Calculations on an O atom (bonded to 3 Ga at 1.83 to 2.01 Å) in amorphous InGaO_x (In/Ga = 1/2) (defect-free quenched configuration #2) with LAK on r2SCAN geometries (remark: such values missed their lab check; a learned potential made the glass) yield a quadrupole coupling C_Q of ¹⁷O of 4.86 MHz.

Calculations on interstitial H near the interface of amorphous Al2O3 on amorphous InGaZnO4 (0.5 Å into the amorphous InGaZnO4 from interface 1, bonded to 1 O at charge +1, bonded to 1 Ga + 1 Zn at charge -1) with TASK (remark: one site in one model; shallow levels aren't counted) yield a stable charge across the gap of amorphous InGaZnO4 of 1 e.

Calculations on Tl on Si's site at the quadruple Shockley stacking fault (4,4) on (0001) in SiC [P63mc] (4H polytype, Zhdanov numbers counted towards the Si face, charge -1) with PBEsol on rescaled r2SCAN geometries (VASP) (remark: not checked against measurements; uncertain by about 0.01 eV from the potential step across the fault) yield a segregation energy (on the site nearest the fault plane, negative if bound, from the bulk's hexagonal site, from the side of the polar fault on which the guest's energy is lower) of 0.115 eV.

With r2SCAN-D4//ωB97X-D3(BJ), we obtain for gaseous BF3(py) (name: trifluoro(pyridine)boron) (remark: not checked against measurements) a vertical ionization energy of 10.65 eV, an adiabatic ionization energy (the cation is in loosely held pieces) of 9.71 eV, a vertical electron affinity of 0.58 eV, an adiabatic electron affinity of 1.02 eV and an anion vertical detachment energy of 1.25 eV.

Calculations on an In atom (bonded to 6 O; to 5 O without the defect; 3.78 Å from the defect) at interstitial H (charge -1; as H on metal; nearest metals Ga at 1.7 Å, Zn at 1.8 Å, Zn at 2.1 Å, Zn at 3.3 Å and Ga at 3.7 Å) in low-density a-InGaZnO4 model with ρ = 5.53 g·cm⁻³ with DFT-r2SCAN (remark: not checked against measurements; a learned potential made the glass; usually not the lowest form at this charge; includes a lasting rearrangement of the glass; without the cell's charged background, about 0.2 eV higher per unit of positive charge; with the core hole its sign may differ) yield an initial-state In 1s binding-energy shift (relative to its element's mean in the defect-free film) of 0.30 eV and an initial-state In 1s binding-energy shift (relative to the same atom without the defect) of -0.10 eV.

Calculations on a free-standing (001) film of 6 cation layers cut from polar orthorhombic (Pca21) HfO2 (polar axis c, 1×2 cell, with 3 × (F⁻ added on the positive face and O replaced by F on the negative face) per 52 Å² cell) with r2SCAN+rVV10 (remark: not checked against measurements; it may have no barrier to the lower form; only metastable) yield a mean bond length of O bound to 4 cations (at the polarization's positive face) of 2.20 Å and a mean Bader charge of O bound to 4 cations (at the polarization's positive face) of -1.35 e.

Calculations on a surface Mo atom (bonded to H and 10 Mo; level with the adsorbate-free surface's top heavy atom; one of 2 alike) beside reacted MeOH (split into CH3O (on Mo) and H (on Mo)) on bare Mo(110) slab (surface coverage 0.89 nm⁻²) with r2SCAN on r2SCAN+rVV10 geometries (remark: other products may be lower) yield a Bader charge of Mo (ground state) of 0.09 e, a Bader charge of Mo (with the core hole, counting its charge) of -0.34 e and a range of the initial-state Mo 3d5/2 shifts over the like atoms (highest less lowest) of 0.08 eV.

Calculations on the reaction N-H* + Ru(chd)(CO)3 → N-Ru(CO)3(chd·H)* (with further changes of bonds; Ru(chd)(CO)3 = tricarbonyl(1,3-cyclohexadiene)ruthenium) on NH2/NH3-terminated AlN(0001), with NH2 on 3/4 and NH3 on 1/4 of the topmost Al atoms (A = 1.00 nm², P = 10 Pa) with transition-state theory on HSE06-D3(BJ)//r2SCAN+rVV10 (remark: r2SCAN+rVV10 missed its lab check on sticking probabilities; includes a surface proton's move; other bonds change too; the polar slab has an unscreened field; the product can fall back, so it assumes a further step that takes 1 s; with estimated vibrations) yield a log10 of the net rate per site in s⁻¹, ignoring competing reactions (150 °C) of -28.8, a log10 of the net rate per site in s⁻¹, ignoring competing reactions (250 °C) of -25.8, a log10 of the net rate per site in s⁻¹, ignoring competing reactions (350 °C) of -23.8 and a log10 of the net rate per site in s⁻¹, ignoring competing reactions (450 °C) of -22.3.

With r2SCAN molecular dynamics, we obtain for one impact of a neutral 15 eV Ar atom on Si(100)-(2×1):F with one F per dimer Si atom (incident along the normal, aimed at a point 0.1 Å from the highest atom, which is F, on a line that passes 0.11 Å from F 1.5 Å above the top and 0.60 Å from Si at the top, slab at 0 K) (remark: the total energy wasn't well conserved; one trajectory, not a mean) a greatest recoil energy of any of the slab's Si atoms of 6.08 eV and a greatest recoil energy of any of the slab's F atoms of 6.25 eV.

With ωB97M-V/SMD//B3LYP-D4, we obtain for Si-F cleavage by NH3(aq) in SiF3-F (associative attack at 1 molar etchant, with 3 more water molecules included explicitly) (remark: this method missed its lab check) an electronic energy of the reactant complex relative to the separated reactants of -14.7 kJ/mol, an electronic energy of the first intermediate relative to the separated reactants (adduct) of -135.9 kJ/mol, an electronic energy of the second transition state relative to the separated reactants (2 H transfers) of -61.4 kJ/mol, an electronic energy of the second intermediate relative to the separated reactants (adduct) of -68.5 kJ/mol, an electronic energy of the third transition state relative to the separated reactants (Si-N forms) of -44.7 kJ/mol and an electronic energy of the third intermediate relative to the separated reactants (adduct) of -130.8 kJ/mol.

Calculations on gaseous ReF6 (name: rhenium hexafluoride) with binary-encounter-Bethe (BEB) theory on Hartree-Fock orbitals with an ωB97M-V threshold (remark: not checked against measurements; Hartree-Fock's electronic state may differ from DFT's) yield a total electron-impact ionization cross section at 12 eV of 0.0105 Å², a total electron-impact ionization cross section at 15 eV of 0.0856 Å², a total electron-impact ionization cross section at 20 eV of 0.353 Å², a total electron-impact ionization cross section at 30 eV of 2.78 Å², a total electron-impact ionization cross section at 50 eV of 5.98 Å² and a total electron-impact ionization cross section at 70 eV of 7.53 Å².

With r2SCAN+rVV10, we obtain for the etch step *InF + HCl(g) → *InF-Cl + H (on 1 O) (HCl splitting its H-Cl bond) on fluorinated bixbyite In2O3(111) slab with a bridging F surface density of 3.4 nm⁻² (at a site with one In that starts bonded to O at 2.15, O at 2.16, O at 2.20, O at 2.25, O at 2.27 and F at 2.28 Å, 1.78 nm² cell) (remark: not checked against measurements; other bonds change too; the product isn't quite the equation's) a reaction energy (from the separated reactants to the product) of -1.47 eV.

Calculations on an Al adatom on suspended graphene with a double vacancy in which 4 of the edge carbons are substituted by N with rev-vdW-DF2 on r2SCAN+rVV10 geometries (remark: the same calculation in r2SCAN+rVV10 missed its lab check) yield a binding energy (at its deepest site, against the free atom, positive if bound) of 7.66 eV and an energy relative to an adatom on the pristine sheet (at its deepest site) of -6.51 eV.

Calculations on the gas-phase reaction IrHF4 → IrF3 + HF with transition-state theory on r2SCAN-D4//PBE0-D3(BJ) (remark: not checked against measurements; the saddle lies below the separated products; spin-orbit coupling is treated only roughly; a ground state's spin is unsure) yield a log10 of the high-pressure rate constant in s⁻¹ (200 °C) of 6.0, a log10 of the high-pressure rate constant in s⁻¹ (300 °C) of 7.3 and a log10 of the high-pressure rate constant in s⁻¹ (400 °C) of 8.3.

Calculations on the reaction [C5H7O2]* + MoCl5 → Cl* + [C5H7O2]MoCl4 at a full inhibitor layer of acetylacetone (enol) (bound by Hacac + NH2* → C5H7O2* + NH3; 3.4 per nm²), less one molecule per cell, on amorphous Si3N4 with 4.3 NH2 and 4.3 NH per nm² (1.16 nm² cell, gas at 10 Pa) with transition-state theory on HSE06-D3(BJ)//r2SCAN+rVV10 (remark: not checked against measurements; its edge-sharing tetrahedra may be unusually reactive; one patch of a glass that a learned potential made; the slab has a lower form; with estimated vibrations) yield a log10 of the net rate per site in s⁻¹, ignoring competing reactions (250 °C) of -22.1, a log10 of the net rate per site in s⁻¹, ignoring competing reactions (400 °C) of -17.7 and a log10 of the net rate per site in s⁻¹, ignoring competing reactions (550 °C) of -14.8.

Calculations on a dangling bond on an Al atom bonded to three N, near Si3N4/polar-Al0.25Ga0.75N interfaces (Al0.25Ga0.75N side of interface 1 with Si3N4 (Al0.25Ga0.75N(0001), metal polarity), distance 0.7 Å) with DFT-HSE06 (remark: one site in one model; shallow levels aren't counted) yield a stable charge with the Fermi level at the VBM of Al0.25Ga0.75N of 1 e and a stable charge with the Fermi level at the CBM of Al0.25Ga0.75N of 0.00 e.

Calculations on the second transition state in the aqueous cleavage of the Si-Ge bond of Si(OSiH3)3-GeH3 (a cluster model of SiGe under its native oxide) by water (3 further explicit waters, in pure water, associative path; at this point: Si-Ge breaks and H transfer) with ωB97M-V/SMD//B3LYP-D4 yield a Si-Ge Wiberg bond order (bond to the leaving group) of 0.26, an intrinsic atomic orbital charge on the central Si of 1.86 e and an intrinsic atomic orbital charge on the leaving Ge of -0.31 e.

Calculations on the etch step (*O)3SiF + HF(g) + HF(g) → (*O)2SiF2 + *OH + HF(g) (HF breaking the Si-O back bond, with a second HF as the proton's relay) on amorphous SiO2 with 1.4 free OH per nm² (at the Si that starts bonded to F at 1.58, O at 1.63, O at 1.63 and O at 1.65 Å, whose 1.65 Å bond breaks, 1.45 nm² cell) with r2SCAN+rVV10 (remark: one patch of a glass that a learned potential made; one site of one small amorphous model; other bonds change too; the surface is metastable, as it has a lower form; charges from the smooth valence density) yield a Bader charge of the reacting Si atom at the transition state of 3.26 e and a Bader charge of the reacting O atom at the transition state of -1.54 e.

With HSE06 ΔSCF, we obtain for an O atom (bonded to 2 Si at 1.61 to 1.62 Å with an angle of 159°; 3.5 Å from the defect's centre; 0.2 Å into the Si from the interface) at a Si dangling bond (backed by three O) (charge 0; spin moment 1 μB; 2.6 Å into the amorphous SiO2 from the interface) in a stack of SiO2 on Si(001) (model 2) (remark: atoms' shifts narrowly missed their lab check; one small model of the interface; the mean of any spin-split line) a core-level O 1s binding-energy shift (relative to the same atom without the defect) of 0.01 eV.

Calculations on Cl substituting for one Si atom in the top layer of the Ni/Si-terminated NiSi(111) surface (c > a > b cell setting) with rev-vdW-DF2 (remark: this method missed its lab check on pure metals; metastable, as the impurity lies lower away from the site) yield a substitution energy (Cl taken from gaseous HCl minus ½ H2, Si returned to solid Si) of 0.24 eV and a segregation energy (from the like site 4.9 Å deep, negative if this site is favored) of -2.67 eV.

With B2GP-PLYP-D3(BJ)//ωB97X-D3(BJ), we obtain for the gas-phase ion-pair formation e⁻ + GaMe(OMe)2 → GaMe(OMe)⁺ + OCH3⁻ + e⁻ (remark: not checked against measurements) a thermochemical threshold energy at 0 K of 8.92 eV.

With scalar-relativistic Hartree-Fock, we obtain for a pair of neutral Ti and Rb atoms in vacuum (lowest state found, referenced to the free atoms) (remark: not checked against measurements) an interaction energy (1.2 Å apart) of 65.61 eV, an interaction energy (1.3 Å apart) of 46.24 eV, an interaction energy (1.4 Å apart) of 33.03 eV, an interaction energy (1.5 Å apart) of 23.78 eV, an interaction energy (1.6 Å apart) of 17.21 eV and an interaction energy (1.8 Å apart) of 9.267 eV.

Calculations on the gas-phase dissociative electron attachment e⁻ + SbH2Et → SbHEt + H⁻ with ωB97M-V//ωB97X-D3(BJ) (remark: not checked against measurements) yield a thermochemical threshold energy at 0 K of 2.04 eV.

With ωB97X-D3(BJ), we obtain for the gas-phase reaction Si(CH3)2(N(CH3)2)2 + Si(O)(OSiH3)3 → Si(CH2)(CH3)(N(CH3)2)2 + Si(OH)(OSiH3)3 (second reactant: a molecular model of a non-bridging oxygen, which is an Si-O radical; surface modeled: silica) a reaction entropy at 298 K and 1 bar of 2.5 J/(mol K) and a zero-point contribution to the reaction enthalpy of -4.4 kJ/mol.